Simulation summary

We ran r2SCAN on Ba2ScTaO6 in No. 25 (uniaxially strained by -3% along [100]) and found that its a-axis length is 3.981 Å, its cell parameter along the b axis is 8.379 Å, its length of lattice vector c is 4.177 Å, its crystal density is 7.111 g/cc, its average nearest-neighbor distance ⟨d_NN⟩ is 2.135 Å and its minimum distance from Ba to its nearest neighbors is 2.763 Å.
When Ta3Nb3Pb2 in No. 155 (+1.2% (0001) biaxial strain) is calculated with PBE, the a-axis length is 7.781 Å, the length of lattice vector c is 8.947 Å, the crystal density is 13.13 g/cc, the average nearest-neighbor distance ⟨d_NN⟩ is 2.778 Å, the minimum distance from Pb to its nearest neighbors is 3.008 Å and the distance from lead to the furthest atom in its first coordination sphere is 3.028 Å.
We ran PBEsol on C5Si in No. 156 (-1.5% (0001) biaxial strain) and found that its a-axis length is 2.674 Å, its length of lattice vector c is 6.775 Å, its crystal density is 3.488 g/cc, its average nearest-neighbor distance ⟨d_NN⟩ is 1.579 Å, its minimum distance from C to its nearest neighbors is 1.522 Å and its distance from carbon to the furthest atom in its first coordination sphere is 1.626 Å.
We ran PBEsol on NaW2O4 in No. 227 (pressurized to 3 GPa) and found that its a-axis length is 8.662 Å, its crystal density is 9.294 g/cc, its average nearest-neighbor distance ⟨d_NN⟩ is 2.041 Å and its mean distance between the sodium site and the 4 closest atoms is 2.025 Å.